Computed values

Calculations on a complex of nitrogen on a lattice site and phosphorus on a lattice site (N<sub>Ge</sub>–P<sub>Ge</sub>) in Ge-I (at the measured lattice, charge 0, C3v symmetry, atom: the defect's N, with 3 Ge as neighbours) with r2SCAN yield an Einstein frequency along the stiffest axis (all other atoms fixed) of 556 cm^-1, an Einstein-oscillator wavenumber ν̃_E for one atom vibrating along its second-stiffest axis in an otherwise rigid lattice of 555 cm^-1 and an Einstein wavenumber along the softest principal axis (all other atoms fixed) of 233 cm^-1.